Simulation summary

Zr2N2Se (No. 194), ε_biax = +1% in the (0001) plane by HISS → lowest optical phonon at the zone centre (negative if imaginary) 73.09 cm⁻¹
La2HfZrO7 (No. 8), under 5 GPa by r2SCAN → lowest optical phonon at the zone centre (negative if imaginary) 99.91 cm⁻¹, mean electronic relative permittivity 4.808, long-wavelength refractive index (mean over directions) 2.193
Ag2Ga2S3Te (No. 5), ε_biax = -1.5% in the (001) plane by r2SCAN → lowest optical phonon at the zone centre (negative if imaginary) 18.67 cm⁻¹
CaBiAsO6 (P312), +0.5% biaxial strain in the (11-20) plane by r2SCAN → lowest optical phonon at the zone centre (negative if imaginary) 107.4 cm⁻¹, mean electronic relative permittivity 3.951, long-wavelength refractive index (mean over directions) 1.988